First-principles data

Task: estimate the MACE-MPA-0 (machine-learned potential) result for Y2S2Te (No. 164).
Answer: lowest zone-centre optic mode frequency (negative when imaginary) 78.31 cm-1

Task: estimate the rVV10 result for WOBr3 (No. 12) (+1% [100] uniaxial strain).
Answer: lowest zone-centre optic mode frequency (negative when imaginary) 32.38 cm-1